Simulation summary

Q: What does transition-state theory on ωB97M-V//r2SCAN+rVV10 give for the etch step (*Si)2SiF2 + HF(g) + HF(g) → (*Si)SiF3 + *SiH + HF(g) (HF breaking the Si-Si back bond, with a second HF as the proton's relay; once the site has reacted with 1 HF) on Si(111):H with one H per top Si (1.15 nm^2 surface supercell) (remark: r2SCAN+rVV10 missed its lab check on barriers)?
A: The log10 of the surface reaction rate constant in s⁻¹ at 25 °C, from the adsorbed state is -13.8, the log10 of the surface reaction rate constant in s⁻¹ at 250 °C, from the adsorbed state is -2.6 and the log10 of the surface reaction rate constant in s⁻¹ at 600 °C, from the adsorbed state is 3.3.

Task: estimate the transition-state theory on RPBE//r2SCAN+rVV10 result for the ligand transfer F* + AlCl(CH3)2 → CH3* + AlFCl(CH3), which hands CH3 to a top Al atom (originally bonded to 6 F) on six-coordinate site of α-AlF<sub>3</sub>(01-12) (1.92 nm^2 surface supercell) (remark: r2SCAN+rVV10 missed its lab check on barriers; a higher saddle may lie on the way; a lower path may exist; the barrier may be largely the molecule's release from another site; the products lie above the transition state; the saddle may be that of another motion).
Answer: log10 of the surface reaction rate constant in s⁻¹ at 150 °C, from the adsorbed state -5.0, log10 of the surface reaction rate constant in s⁻¹ at 250 °C, from the adsorbed state -1.7 and log10 of the surface reaction rate constant in s⁻¹ at 350 °C, from the adsorbed state 0.5

Task: estimate the transition-state theory on rev-vdW-DF2//r2SCAN+rVV10 result for the etch step *RhF2 + *F → RhF3(g) (the Rh is an adatom, and takes F from the terrace) on Rh(111) with a terrace F density of 9.1 per nm² (0.99 nm^2 surface supercell) (remark: not checked against measurements; a higher saddle may lie on the way; its electronic state is in doubt; r2SCAN+rVV10's magnetism here may be an artefact; the products lie above the transition state).
Answer: lg(k/s⁻¹) for passage over the barrier at 25 °C 10.7, lg(k/s⁻¹) for passage over the barrier at 250 °C 11.4 and lg(k/s⁻¹) for passage over the barrier at 600 °C 11.8

Q: What does transition-state theory on ωB97M-V//r2SCAN+rVV10 give for the reaction O-Ru(EtCp)* + H2O + H2O → O-Ru(OH)* + EtCpH + H2O (co-reactant's ligand exchange; following O-H* + Ru(EtCp)(dmpd) → O-Ru(EtCp)* + Hdmpd; the grafted Ru is bonded to one O and one OH of the surface; dmpd = 2,4-dimethylpentadienyl) on silanol-terminated SiO<sub>2</sub>(101) in the α-cristobalite structure, α<sub>OH</sub> = 4.9 OH/nm² (single silanols only) (periodic surface cell, 1.63 nm²) (remark: r2SCAN+rVV10 missed its lab check on barriers; a lower path may exist; a spin crossing wasn't calculated; the products lie above the transition state)?
A: The log10 of the surface reaction rate constant in s⁻¹, starting from the adsorbed state, at 100 °C is -9.5, the log10 of the surface reaction rate constant in s⁻¹, starting from the adsorbed state, at 200 °C is -4.8, the log10 of the surface reaction rate constant in s⁻¹, starting from the adsorbed state, at 300 °C is -1.8 and the log10 of the surface reaction rate constant in s⁻¹, starting from the adsorbed state, at 400 °C is 0.3.

Task: estimate the transition-state theory on HSE06-D3(BJ)//r2SCAN+rVV10 result for the reaction Cl* + H* → HCl(g) (recombinative desorption) at two top atoms that surface each other across a trough (Si-Cl and Ge-H) on H/Si(110) surface, H-covered everywhere but the reaction site (periodic surface cell, 1.25 nm²) (remark: r2SCAN+rVV10 missed its lab check on barriers; the products lie above the transition state).
Answer: log10[k(400 °C)/s⁻¹] -5.9, log10[k(600 °C)/s⁻¹] -1.3, log10[k(800 °C)/s⁻¹] 1.6 and log10[k(1000 °C)/s⁻¹] 3.6

Q: What does transition-state theory on r2SCAN+rVV10 give for the reaction Pb (adatom) + Si (top layer) → Pb (top layer) + Si (adatom) (an adatom's exchange into the top layer) on clean Si(001)-2×1 at an in-plane strain of −3.0% (periodic surface cell, 2.22 nm²) (remark: not checked against measurements; a structure isn't fully relaxed)?
A: The log10[k(400 °C)/s⁻¹] is 2.4, the log10[k(600 °C)/s⁻¹] is 4.8, the log10[k(800 °C)/s⁻¹] is 6.3 and the log10[k(1000 °C)/s⁻¹] is 7.4.

Q: What does transition-state theory on RPBE//r2SCAN+rVV10 give for the reaction Hf(NMe2)3* → Hf(NMe2)2* + NMe2* (further dissociation; following Hf(NMe2)4 → Hf(NMe2)3* + NMe2*; the grafted Hf is bonded to three Ge of the surface) on bare Ge(100), with buckled dimers (p(2×2)) (1.28 nm² cell) (remark: not checked against measurements)?
A: The log₁₀ of the first-order rate constant for crossing the barrier from an intermediate, in s⁻¹, at 100 °C is -19.7, the log₁₀ of the first-order rate constant for crossing the barrier from an intermediate, in s⁻¹, at 200 °C is -13.0, the log₁₀ of the first-order rate constant for crossing the barrier from an intermediate, in s⁻¹, at 300 °C is -8.7 and the log₁₀ of the first-order rate constant for crossing the barrier from an intermediate, in s⁻¹, at 400 °C is -5.7.

Q: What does transition-state theory on r2SCAN+rVV10 give for the reaction Te (adatom) + Si (top layer) → Te (top layer) + Si (adatom) (an adatom's exchange into the top layer) on clean Si(001) 2×1 (periodic surface cell, 2.36 nm²) (remark: not checked against measurements; a structure isn't fully relaxed)?
A: The log10[k(400 °C)/s⁻¹] is -1.5, the log10[k(600 °C)/s⁻¹] is 1.8, the log10[k(800 °C)/s⁻¹] is 3.9 and the log10[k(1000 °C)/s⁻¹] is 5.4.

Q: What does transition-state theory on HSE06-D3(BJ)//r2SCAN+rVV10 give for the reaction H* + H* → H2(g) (recombinative desorption) at neighbouring atoms of two dimers in one row (Ge-H and Ge-H) on H-covered Ge(001)-2×1, with one B atom as the first atom's partner in its dimer (no H on B, 2.56 nm² cell) (remark: r2SCAN+rVV10 missed its lab check on barriers)?
A: The log10[k(300 °C)/s⁻¹] is -1.1, the log10[k(400 °C)/s⁻¹] is 1.0 and the log10[k(500 °C)/s⁻¹] is 2.6.

Task: estimate the transition-state theory on rev-vdW-DF2//r2SCAN+rVV10 result for the reaction GaH(g) + H* → GaH2* (insertion in a surface bond) at a surface In atom on H-covered InN(0001) surface (H-covered to 0.75 monolayer, 1.30 nm² periodic surface cell) (remark: not checked against measurements).
Answer: log10 of the surface reaction rate constant in s⁻¹, starting from the adsorbed state, at 400 °C 6.4, log10 of the surface reaction rate constant in s⁻¹, starting from the adsorbed state, at 550 °C 7.6 and log10 of the surface reaction rate constant in s⁻¹, starting from the adsorbed state, at 700 °C 8.4

Task: estimate the transition-state theory on RPBE//r2SCAN+rVV10 result for the etch step (*N)2(*NH)SiF + HF(g) + NH3(g) → (*N)2SiF2···*NH2 + NH3(g) (HF adding across the Si-N back bond (to *NH), with NH3 as the proton's relay) on β-Si<sub>3</sub>N<sub>4</sub>(0001) with 6.0 × 10¹⁴ F/cm² and 6.0 × 10¹⁴ NH/cm² (supercell cross-section 1.50 nm²) (remark: r2SCAN+rVV10 missed its lab check on barriers; the products lie above the transition state).
Answer: log10 k (k in s⁻¹, reaction from the adsorbed state, 25 °C) -16.1, log10 k (k in s⁻¹, reaction from the adsorbed state, 250 °C) -4.5 and log10 k (k in s⁻¹, reaction from the adsorbed state, 600 °C) 1.7

Q: What does transition-state theory on r2SCAN+rVV10 give for the etch step *RuO3 + *O → RuO4(g) (the Ru is an adatom, and takes O from the terrace) on Ru(0001) with a terrace O density of 1.0 per nm² (1.01 nm^2 surface supercell) (remark: not checked against measurements; a higher saddle may lie on the way; the products lie above the transition state; the saddle may be that of another motion)?
A: The lg(k/s⁻¹) for passage over the barrier at 25 °C is -3.1, the lg(k/s⁻¹) for passage over the barrier at 250 °C is 3.9 and the lg(k/s⁻¹) for passage over the barrier at 600 °C is 7.7.

Task: estimate the transition-state theory on RPBE//r2SCAN+rVV10 result for the etch step *ReF5 + *F → ReF6(g) (the Re is an adatom, and takes F from the terrace) on Re(0001) with a terrace F density of 3.8 per nm² (1.05 nm^2 surface supercell) (remark: not checked against measurements; a higher saddle may lie on the way; the products lie above the transition state).
Answer: lg(k/s⁻¹) for passage over the barrier at 25 °C -5.9, lg(k/s⁻¹) for passage over the barrier at 250 °C 2.1 and lg(k/s⁻¹) for passage over the barrier at 600 °C 6.3

Q: What does transition-state theory on rev-vdW-DF2//r2SCAN+rVV10 give for the reaction O-Ti(OiPr)3* + H2O → O-Ti(OH)(OiPr)2* + iPrOH (co-reactant's ligand exchange; following O-H* + Ti(OiPr)4 → O-Ti(OiPr)3* + iPrOH; the grafted Ti is bonded to one O and one OH of the surface) on amorphous InGaZnO<sub>4</sub> with a surface OH concentration of 6.9 per nm² (periodic surface cell, 1.16 nm²) (remark: r2SCAN+rVV10 missed its lab check on barriers; one patch of a glass that a learned potential made; the products lie above the transition state)?
A: The log10 of the surface reaction rate constant in s⁻¹, starting from the adsorbed state, at 400 °C is 6.5.

Q: What does transition-state theory on r2SCAN+rVV10 give for the etch step *Zr + *OH + HCl(g) → *Zr-Cl + H2O(g) (HCl turning OH into H2O; once the site has reacted with 1 HCl) on clean monoclinic ZrO<sub>2</sub>(-111) surface (1.33 nm^2 surface supercell) (remark: not checked against measurements; the products lie above the transition state)?
A: The log10 of the surface reaction rate constant in s⁻¹ at 25 °C, from the adsorbed state is 11.6, the log10 of the surface reaction rate constant in s⁻¹ at 250 °C, from the adsorbed state is 11.9 and the log10 of the surface reaction rate constant in s⁻¹ at 600 °C, from the adsorbed state is 12.2.

Task: estimate the transition-state theory on HSE06-D3(BJ)//r2SCAN+rVV10 result for the reaction O-H* + Hf(NMe2)4 → O-Hf(NMe2)3* + HNMe2 (first ligand exchange) on hydroxylated MgO(111) with 13.1 μ-OH per nm² (periodic surface cell, 0.91 nm²) (remark: r2SCAN+rVV10 missed its lab check on barriers; crowded by its periodic images).
Answer: log10 of the surface reaction rate constant in s⁻¹, starting from the adsorbed state, at 100 °C 8.9, log10 of the surface reaction rate constant in s⁻¹, starting from the adsorbed state, at 200 °C 9.6, log10 of the surface reaction rate constant in s⁻¹, starting from the adsorbed state, at 300 °C 10.0 and log10 of the surface reaction rate constant in s⁻¹, starting from the adsorbed state, at 400 °C 10.3